Computed values

According to harmonic transition-state theory on r2SCAN+rVV10//rev-vdW-DF2, the reaction Ir(EtCp)(chd)* + O* → Ir(chd)* + cyclo[C(CH2CH3)(O)CHCHCHCH]* on Ir(211) (chd: 1,3-cyclohexadiene) (remark: the same calculation in rev-vdW-DF2 missed its lab check on barriers; an adsorbate's ring lies on the surface, and has nearly left its metal; a much lower path may exist; only an estimate, as no saddle converged) has a common logarithm of the rate constant of the forward reaction in s⁻¹ per site, at 200 °C and unit coverages of -29.1, a common logarithm of the rate constant of the forward reaction in s⁻¹ per site, at 300 °C and unit coverages of -21.8 and a common logarithm of the rate constant of the forward reaction in s⁻¹ per site, at 400 °C and unit coverages of -16.6.
At the rev-vdW-DF2 level, ScCp2Cl adsorbed on Al/Sc-terminated Al3Sc(111) precovered with 10.3 Sc per nm² (supercell area of 2.03 nm²) (remark: the program warned about an electronic state; an adsorbed state may be short-lived; it may split as it lands) shows a carbon–hydrogen bond length in the adsorbate of 1.17 Å and a scandium–chlorine bond length in the adsorbate of 2.76 Å.
According to RPBE on PBEsol geometries, Ir on Pd's site at the 1/2⟨110⟩ edge dislocation in Pd (space group Fm-3m) (Burgers vector 1/2⟨110⟩, line along ⟨112⟩, glide plane (111), one defect per 9.5 Å of line) (remark: the same calculation in r2SCAN missed its lab check in other metals; only the best place tried, as it's hardly bound or is repelled) has a defect–dislocation binding energy, positive for attraction of 0.05 eV.
At the LAK ΔSCF on r2SCAN geometries level, a Ga atom (neighbours O at 1.87, 1.91, 1.93, 2.09 and 2.10 Å; nearest metal Ga at 2.95 Å) in amorphous In-Ga oxide (In:Ga = 2:1) (defect-free, quenched sample 4) (remark: not checked against measurements; a learned potential made the glass) shows a ΔBE(Ga 2p) relative to the Ga mean in the defect-free film of 0.48 eV.
According to HSE06 ΔSCF on r2SCAN geometries, the Hf-Ge pair (HfY–GeY) in cubic Y2O3 (charge -2, on the Y site with 6 O at 2.28 Å and the Y site with 6 O at 2.25 to 2.33 Å, atom: O with 1 Hf at 1.97 Å and 2 Y at 2.20 to 2.31 Å, 2.0 Å from the defect) (remark: such values missed their lab check) has a binding-energy shift of the O 1s photoemission peak from its position in the defect-free material of -1.00 eV.
At the r2SCAN with HSE06 band edges level, Be-site Gd (GdBe) in wurtzite BeO (space group P63mc, No. 186) (remark: an unsure finite-size correction; the host's gap may be too narrow; the carriers probably lie mostly on the host's atoms; this method missed its lab check; 4f levels left out) shows a (3−/2−) thermodynamic transition level above the valence band edge of 8.98 eV and a (3−/2−) thermodynamic transition level below the conduction band edge of 0.58 eV.
According to r2SCAN, a V_O–H complex near the Al2O3/GaN(0001) interface (interface 2 between GaN (N face, (000-1)) and amorphous Al2O3, 1.1 Å into the Al2O3) (remark: one site in one model; shallow levels aren't counted; the passivant doesn't stay bonded at the defect; the defect moves or rebonds away from this site; includes a wider rearrangement of the stack; its depth differs with its charge) has a stable charge state at the VBM of GaN of 3 e and a thermodynamically stable charge state at EF = E_CBM in GaN of 1 e.
At the r2SCAN level, interstitial H near the interface of SiO2 on relaxed Si0.25Ge0.75(001) (0.6 Å into the Si0.25Ge0.75 from interface 2, 2 Si neighbours at charge +1, 1 Si at charge -1) (remark: one site in one model; its rebonding leaves an atom further out short of a bond; the same calculation in HSE06 missed its lab check) shows a thermodynamic charge-state transition energy (+1/-1) from the valence band top of Si0.25Ge0.75 of 0.06 eV.
According to r2SCAN, an O atom (bonded to 1 In and 2 Ga; 2.52 Å from the defect) at an O vacancy holding two H (charge +2; as one H on metal and a hydroxyl; the missing O was bonded to 2 In and 1 Ga; nearest metals Ga at 1.8 Å, In at 2.1 Å, In at 2.5 Å, Ga at 2.9 Å and Zn at 3.1 Å) in amorphous multicomponent oxide with In, Ga and Zn cations in a mole ratio of 2:3:1 (remark: such values missed their lab check; a learned potential made the glass) has a ¹⁷O quadrupolar coupling constant C_Q of 6.16 MHz and a η (EFG) of 0.43.
At the ωB97M-V/SMD//B3LYP-D4 with no outer waters level, the aqueous species Ge(C9H6NO)(OH)5²⁻ (octahedral, singlet, ligand bound by 1 phenolic O; ligand, in any protonation state: 8-hydroxyquinolinate) shows an ε_HOMO of -7.679 eV, an orbital energy of the possibly diffuse LUMO of 0.530 eV, a solvation energy ΔE_solv in implicit solvent of -901.3 kJ mol⁻¹ and a μ (center-of-mass origin) of 18.35 D.
According to HSE06, Hg on Si's site in beta-Si3N4 (space group P63/m) (charge -3, spin 1/2, about Cs symmetry, nucleus: N with 3 Si at 1.74 to 1.75 Å, 3.33 Å from the atom with the most spin, mean of 2 alike) (remark: this charge is never the stable one) has a ¹⁴N principal hyperfine coupling constant (smallest in magnitude) of 2.56 MHz, a ¹⁴N principal hyperfine coupling constant (middle by magnitude) of 2.60 MHz, an A(¹⁴N) principal value (largest in magnitude) of 5.42 MHz and a core spin-polarisation contribution to the ¹⁴N Fermi contact term of -0.77 MHz.
According to optB88-vdW//rev-vdW-DF2, Cu(dmap)2 adsorbed on Al-terminated θ-CuAl2(001) precovered with 10.9 O per nm² (1.83 nm² cell, dmap: 1-dimethylamino-2-propoxide) (remark: the same calculation in rev-vdW-DF2 missed its lab check on clean surfaces; the surface itself rearranges; the layer rearranges into a higher form than its reference, and a lower one may exist; an adsorbed state may be short-lived; it may split as it lands; a bond is so stretched that an adsorbate may be little more than its pieces; the layer has a lower arrangement that the search missed; the clean surface was searched harder than the layer; it binds differently on the clean surface) has a ΔE_ads relative to the clean surface (positive = weaker adsorption) of 0.58 eV.
At the HSE06 level, interstitial H next to interstitial H in rutile TiO2 (space group P42/mnm) (charge 0, spin 1, about C1 symmetry, nucleus: Ti with 6 O at 1.99 to 2.04 Å, 7.49 Å from the atom with the most spin) (remark: hardly checked against measurements for such a metal; much of the isotropic part may be the PAW potential's error; the orbital term is left out, and may be large) shows a ⁴⁷Ti hyperfine matrix eigenvalue with the smallest absolute value of 5.56 MHz, a ⁴⁷Ti hyperfine matrix eigenvalue with the second-largest absolute value of 10.7 MHz, a ⁴⁷Ti principal hyperfine coupling constant (largest in magnitude) of 27.9 MHz and a core contribution to A_iso(⁴⁷Ti) of 23.6 MHz.
According to r2SCAN+rVV10, Al0.67Sc0.33N, layered hexagonal, buckling suppressed by constraint, cation-site dopants Ca (2.08%) and Ti (2.08%) (0 GPa, Al30Sc16TiCaN48 quasirandom supercell, single configuration) has an average Bader charge of Al of 2.51 e, an average Bader charge of Sc of 1.88 e, an average Bader charge of Ca of 1.38 e, an average Bader charge of Ti of 2.07 e and an average Bader charge of N of -2.27 e.
According to HSE06, a Ga vacancy near the GaN(1-100)/SiO2 interface (0.6 Å into GaN from interface no. 2, site having 3 N and 1 O atoms as bonding partners) (remark: one site in one model; one charge is only metastable; includes a wider rearrangement of the stack; not converged with the cell's size; this method missed its lab check) has a thermodynamic charge-state transition energy (0/-1) from the valence band top of GaN of 3.36 eV, an EC − Et (0/-1, GaN) of -0.15 eV, a 0/-1 CTL referenced to the VBM of amorphous SiO2 of 4.63 eV and an EC − Et (0/-1, a-SiO2) of 2.84 eV.
According to ωB97X-D3(BJ), the product complex of the vapor-phase ligand redistribution WO(CH3)Cl3 + Al(CH3)3 → WO(CH3)2Cl2 + Al(CH3)2Cl (singlet spin state) has a W-Cl bond length (bond that breaks during the reaction) of 2.66 Å, a W-Cl Mayer bond order (bond broken by the reaction) of 0.46, an Al-C bond length (bond that breaks during the reaction) of 3.65 Å, an Al-C Mayer bond order (bond broken by the reaction) of 0.00, a W–C separation for the bond created by the reaction of 2.13 Å and a Mayer bond order (MBO) of the W–C bond created during the reaction of 1.10.
According to HSE06, wurtzite-type ZnO with manganese substituted on 33.3% of the cation sites (0 GPa, Zn32Mn16O48 quasirandom supercell, single configuration) (remark: not checked against measurements; an electronic state is unsure) has a longitudinal acoustic velocity along c (open circuit) of 6.32 km/s.
According to rev-vdW-DF2//r2SCAN+rVV10, ZrCl4 adsorbed on H-terminated diamond(111) (one H per surface C) (non-dissociative adsorption, θ = 1.14 nm⁻²) (remark: not checked against measurements) has an adsorption energy E_ads (negative = exothermic) of -0.35 eV.
At the DD-PBE0 on HSE06 geometries level, a substitutional Co atom (CoGe) in α-Ge (at the measured lattice, charge 0, spin 1/2, about C3v symmetry, nucleus: Ge with 4 Ge at 2.45 Å, 6.18 Å from the atom with the most spin, mean of 3 alike) (remark: may be spin-contaminated) shows a spin-up minus spin-down electron count in the atom's Voronoi cell of 0.003 electrons.
At the RPBE on r2SCAN geometries level, a Ga interstitial defect (Ga(i)) in TaC (space group Fm-3m, No. 225) (remark: not checked against measurements; it pushes an atom of C off its site) shows a Ga defect formation energy (reference: elemental bulk Ga) of 8.75 eV.
At the HSE06 on r2SCAN geometries level, F-substituted α-Ga2O3 (R-3c) ([F] = 2.6×10²¹ cm⁻³, 4.17% of O sites) (periodic charge-neutral doping, pristine r2SCAN lattice constants, SOC not included) (remark: not checked against measurements) shows an EF − E_CBM of the pure host at equal electron concentration with a homogeneous compensating background charge of 1.926 eV.
According to HSE06 on r2SCAN geometries, an O atom (bonded to 2 In and 1 Ga; 2.94 Å from the defect) at an O vacancy (charge 0; the missing O was bonded to 2 In and 2 Zn; nearest metals In at 1.3 Å, Zn at 2.1 Å, In at 2.4 Å, Zn at 3.1 Å and Zn at 3.1 Å) in amorphous multicomponent oxide with In, Ga and Zn cations in a mole ratio of 2:1:3 (remark: such values missed their lab check; a learned potential made the glass) has a ¹⁷O quadrupolar coupling constant C_Q of 4.86 MHz.
At the r2SCAN+rVV10 level, the reaction Ge-Se + HBr → Ge-Br + H-Se of one molecule with one Ge-Se bond in amorphous GeSe2 (at one 2.36 Å bond picked as typical, with the attacked Ge bonded to 4 Se, and the leaving Se to 2 Ge at an angle of 102° to the bond) (remark: not checked against measurements; a learned potential made the glass) shows a reactant complex energy with respect to the isolated molecule and the empty glass of 0.62 eV.
According to r2SCAN, an O atom (bonded to 4 In; 3.49 Å from the defect) at an O vacancy with one H 2.3 Å away (charge -1; as H on metal; the missing O was bonded to 1 In and 2 Zn; the metals nearest to the vacant site are Zn at 1.5 Å, Zn at 1.6 Å, In at 1.8 Å, In at 3.0 Å and In at 3.7 Å) in amorphous InZnO_x (In/Zn = 5/1) (remark: such values missed their lab check; a learned potential made the glass; it may ionize in a larger cell; metals trap two of the electrons, and in HSE06 such forms are almost never as stable as charge +1) has a ¹⁷O quadrupolar coupling constant C_Q of 3.15 MHz and a η (EFG) of 0.60.